| Crystal | System | Theory | Remark | Molecular adsorption energy (negative if bound) [eV] |
|---|---|---|---|---|
| amorphous SiO₂ with 4.1 OH/nm² | RuO4 adsorbed on a full inhibitor layer of benzotriazole (bound by benzotriazole + OH* → C6H4N3* + H2O; 2.1 per nm²), less one molecule per cell,, 1.45 nm² cell | rev-vdW-DF2//r2SCAN+rVV10 | not checked against measurements; one patch of a glass that a learned potential made; the reference layer relaxed to a lower form; the slab has a lower form | -0.39 |